rev-vdW-DF2 run on MoOBr3* dissociation to MoOBr2* + Br* on C/Mo(110) with 8.9 C atoms/nm², slab cell with a surface area of 1.12 nm² (remark: this method missed its lab check on clean surfaces' barriers; the surface itself rearranges; the layer rearranges into a higher form than its reference, and a lower one may exist; an adsorbed state may be short-lived; the layer rearranges into a lower form than its reference; the layer has a lower arrangement that the search missed; may include a further rebuilding of the surface) finished: activation barrier for the back reaction starting from separately adsorbed products = 1.16 eV